Simulation summary

Calculations on wurtzite-structure ZnO with 66.7% of its cation sites occupied by Mg (film orientation (0001), -1% biaxial strain, single quasi-random Mg₃₂Zn₁₆O₄₈ supercell, mono-domain) with DFT-LDA (remark: not checked against measurements) yield an elastic modulus C11 of 212 GPa, an elastic modulus C12 of 123 GPa, an elastic modulus C13 of 109 GPa, an elastic modulus C33 of 193 GPa and an elastic modulus C44 of 46 GPa.
With DFT-LDA, we obtain for polar orthorhombic (Pca21) ZrO2 with Ta on 12.5% of the cation sites and compensating vacancies on 3.12% of the cation sites (stress-free, one quasi-random Zr27Ta4O64 cell, single domain, axis 1 the long one and 3 along the polarization as counted from fluorite) (remark: not checked against measurements) an elastic modulus C11 of 379 GPa, an elastic modulus C22 of 368 GPa, an elastic modulus C33 of 344 GPa, an elastic modulus C23 of 122 GPa, an elastic modulus C13 of 121 GPa and an elastic modulus C12 of 154 GPa.
With r²SCAN+rVV10, we obtain for polar o-Hf₀.₅Zr₀.₅O₂ co-doped on the cation sublattice with Gd (6.25%) and Ta (6.25%) (fully relaxed (zero stress), one Hf₁₄Zr₁₄Gd₂Ta₂O₆₄ SQS realization, single ferroelectric domain, Voigt axes 1 ∥ long lattice vector and 3 ∥ P counted from fluorite) (remark: not checked against measurements) an elastic modulus C11 of 376 GPa, an elastic modulus C22 of 394 GPa, an elastic modulus C33 of 377 GPa, an elastic modulus C23 of 129 GPa, an elastic modulus C13 of 113 GPa and an elastic modulus C12 of 148 GPa.
With r²SCAN+rVV10, we obtain for wurtzite AlN with Li on 2.08% of the cation sites and Hf on 4.17% of the cation sites (stress-free, one quasi-random Al45Hf2LiN48 cell, single domain) (remark: not checked against measurements) an elastic modulus C11 of 382 GPa, an elastic modulus C12 of 139 GPa, an elastic modulus C13 of 113 GPa, an elastic modulus C33 of 340 GPa and an elastic modulus C44 of 116 GPa.